compound  system  functional  remark  O 1s binding energy shift in the initial-state approximation, relative to the O mean in the pristine film [eV]  initial-state O 1s core-level binding energy shift relative to the same atom in the defect-free structure [eV]
amorphous InGaZnO4 (cooled at 3 K/ps)  O atom (bonded to 1 In, 1 Ga and 2 Zn; to 1 In and 3 Zn without the defect; 2.91 Å from the defect) at an O vacancy holding one H (charge -1; as H on metal; the missing O was bonded to 2 In, 1 Ga and 1 Zn; nearest metals In at 1.3 Å, In at 2.1 Å, Ga at 2.3 Å, Zn at 2.7 Å and Ga at 3.4 Å)  DFT (r2SCAN)  not checked against measurements; a learned potential made the glass; metals trap two of the electrons, and in HSE06 such forms are almost never as stable as charge +1; without the cell's charged background, about 0.2 eV higher per unit of positive charge; with the core hole its sign may differ  -0.16  0.04